DFT results

[HSE06] AgAuS₄ (space group P2/c), +1% equibiaxial strain in (001): volume per atom = 22 Å^3/atom
[PBEsol] Co₁₃Rh₃ (space group Cmm2), +1% equibiaxial strain in (010): density of states within about 0.4 eV of the Fermi energy = 1.146 states/eV per atom, spin polarisation in the vicinity of the Fermi level = -25.37 %, maximum atom-resolved spin moment = 1.676 Bohr magnetons, average in-plane normal stress (+ tensile, − compressive) = 4.685 GPa
[MACE-MPA-0 (machine-learned potential)] YReCo4 (space group F-43m): lowest zone-centre optic mode frequency (negative when imaginary) = -31.46 cm⁻¹
[rev-vdW-DF2] PtS₈Sn₂V (space group P3̄m1), AFM stacking of FM (0001) layers: total magnetic moment per atom = 0.0 Bohr magnetons per atom